Computed values

Crystal & Case & Theory & Remark & Result \\
\hline
fcc Rh(111)/hcp Ti(0001)/fcc Rh(111) heterostructure with an Ti thickness of 7 atomic planes & listed from the bottom up, matched at 16:13:16 surface cells, strained by up to 1%, each crystal's close-packed rows turned from the last one's by 14° then 14°, the two leads twinned & r2SCAN & an idealized interface & interlayer spacing (between the lower Rh and the Ti) 2.10 Å; shortest Rh-Ti distance (between the lower Rh and the Ti) 2.28 Å \\
polar orthorhombic (Pca21) Hf0.75Zr0.25O2 with Ga on 6.25% of the cation sites and compensating vacancies on 1.56% of the O sites & stress-free, one quasi-random Hf23Zr7Ga2O63 cell & LDA & not checked against measurements & mean optical permittivity 5.18 \\
interstitial O in a stack of amorphous Al2O3 between Ru(0001) electrodes & 3.5 Å inside the electrode from interface 1, 10.5×10¹³ per cm² & PBEsol & one site in one model; only its sign was checked against measurements & shift of the electron barrier (positive if the effective work function rises) -0.04 eV \\
adsorbed CH4 on a fluorinated monoclinic HfO2 (-111) surface carrying 18.3 F atoms per nm² & coverage 0.76 per nm², intact & ωB97M-V//r2SCAN+rVV10 & not checked against measurements; the surface is metastable, as it has a lower form & adsorption energy (negative if bound) -0.20 eV \\
bare amorphous InGaZnO4 & surface Zn atom (bonded to 3 O, and to N of the adsorbate; 1.6 Å below the adsorbate-free surface's top heavy atom) beside intact adsorbed In(NMe2)3, coverage 0.86 per nm² & PBEsol ΔSCF on r2SCAN+rVV10 geometries & its lab check passed, but had no case like this; one small patch, and a learned potential made the glass; its calibration, in a metal, may not carry over & core-level Zn 2p3/2 binding energy (from the vacuum level of the adsorbate-free surface, calibrated to one measured line) 1027.25 eV \\
Si(111) with every top Si atom bearing a single H & etch step (*Si)SiF3 + HF(g) + HF(g) → *SiH + HF(g) + SiF4(g) (HF breaking the last Si-Si back bond, with a second HF as the proton's relay; once the site has reacted with 2 HF), 1.15 nm² cell & ωB97M-V//r2SCAN+rVV10 with a CCSD(T) cluster correction & not checked against measurements & co-adsorption energy of both molecules before reaction (negative if bound) -0.58 eV; reaction energy (from the separated reactants to the separated products) -1.78 eV; reaction energy (from the separated reactants to the adsorbed products, before desorption) -2.25 eV; desorption energy of both gaseous products 0.47 eV \\
reaction of SiH3N(CH3)2 with SiHCl3 to form SiH3SiCl3 and HN(CH3)2 in the gas phase & - & ωB97M-V//ωB97X-D3(BJ) & not checked against measurements & reaction enthalpy at 298 K 50.0 kJ/mol; Gibbs energy of reaction at 100 °C and 1 bar 49.3 kJ/mol; Gibbs energy of reaction at 200 °C and 1 bar 49.3 kJ/mol; Gibbs energy of reaction at 300 °C and 1 bar 49.3 kJ/mol; Gibbs energy of reaction at 400 °C and 1 bar 49.4 kJ/mol \\
amorphous In-Ga-Zn oxide (In:Ga:Zn = 1:1:2) & Zn atom (bonded to 4 O; 3.55 Å from the defect) at interstitial H (charge +1; as a hydroxyl; nearest metals Zn at 2.4 Å, Zn at 2.6 Å, Zn at 2.9 Å, In at 2.9 Å and In at 3.4 Å) & HSE06 on r2SCAN geometries & such values missed their lab check; a learned potential made the glass & quadrupole coupling C_Q of ⁶⁷Zn 28.2 MHz \\